First-principles data

## third transition state in the aqueous cleavage of the Si-O bond of Si(OH)3-OSi(OH)3 (a cluster model of SiO2) by water (helped by NH4⁺), 3 further explicit waters, etchant at 1 mol/L, associative path; at this point: H transfer
B3LYP-D4/C-PCM results
Si-O distance (bond to the leaving group): 1.890 Å
magnitude of the imaginary frequency: 579 cm-1